Computed values

At the DFT-r2SCAN level, Zr2SeS [#7] shows an E_f of -1.67 eV atom⁻¹.

According to rVV10, a P_Te center (next to 3 Sc) in Sc2GeSb2Te7 [#164] (1 in every 21 substituted) has a calculated largest energy gap near the Fermi level of 0.443 eV and a calculated highest occupied to lowest unoccupied eigenvalue gap of 0.000 eV.